Q: What does PBEsol give for a (0001) slab of C40 tantalum disilicide (No. 181) (8.7 Å film)?
A: The mean distance to the nearest neighbour is 2.577 Å, the distance between the film's outermost nuclei is 6.717 Å and the shortest distance between two atoms is 2.529 Å.

Task: estimate the PBE result for the (10-10) surface of MnBi (P63/mmc) (11.2 Å film).
Answer: work function 4.3 eV

Task: estimate the PET-OMat-S+D3(BJ) (machine-learned potential) result for a sheet of ZrSn3S8 (P2/m) (1 layer).
Answer: energy of formation -0.7 eV/atom

Task: estimate the MACE-MPA-0 (machine-learned potential) result for a bromine atom occupying a selenium lattice site (next to 3 Ta) in TaWSe<sub>2</sub>Te<sub>2</sub> (No. 156) (under +2% of biaxial strain in the (0001) plane, 1 in 8) (remark: doubtful: it includes the strain energy of another functional's geometry).
Answer: substitution energy 0.1 eV

Task: estimate the PBEsol result for a (100) slab of LiMgAs (No. 129) (7.9 Å film).
Answer: electron affinity 3.4 eV

Q: What does PET-MAD-S 1.6 (machine-learned potential) give for Ti2TaWN2 (P4mm)?
A: The volume is 12 Å³/atom.

Task: estimate the PBE result for a neutral H interstitial in scheelite-type LuVO4 (I41/a) (24-atom cell, from the pure elements).
Answer: defect formation energy 0.8 eV

Q: What does LDA give for a slab model of the (110) surface of magnesia (about 8 Å thick, with Ni for the outermost Mg)?
A: The density of states within about 0.2 eV of the Fermi level is 0.392 states/eV per atom, the spin polarisation near the Fermi level is -8.15 % and the largest spin moment on one atom is 0.413 μB.

Q: What does LDA give for SnPtS4 (P2/m)?
A: The volume is 19 Å³/atom.

Q: What does PBEsol give for ordered Hf<sub>0.2</sub>Zr<sub>0.8</sub>N (No. 71)?
A: The volume is 12 Å³/atom.

Q: What does PET-OMAD-S (machine-learned potential) give for a neutral niobium-site vacancy (site 2 of 2) in ordered Ta<sub>0.25</sub>Nb<sub>0.75</sub>N (No. 187) (32-atom cell, from the pure elements)?
A: The defect formation energy is 1.7 eV.

Q: What does PBEsol give for a (10-10) slab of hexagonal Ni<sub>3</sub>Sn (9.1 Å film)?
A: The mean distance to the nearest neighbour is 2.477 Å, the distance between the film's outermost nuclei is 7.620 Å and the shortest distance between two atoms is 2.382 Å.